We ran RPBE + harmonic transition-state theory on rescaled r2SCAN geometries and vibrations on N migration by the interstitial mechanism in RhSi in Pnma (in the slowest direction, along [100]) (remark: not checked against measurements) and found that its log10 of the diffusivity in m²/s (100 °C) is -27.9, its log10 of the diffusivity in m²/s (400 °C) is -18.2, its log10 of the diffusivity in m²/s (800 °C) is -13.7, its activation energy of diffusion (Arrhenius slope at 400 °C) is 1.61 eV and its log10 of the diffusion prefactor D0 in m²/s (400 °C) is -6.1.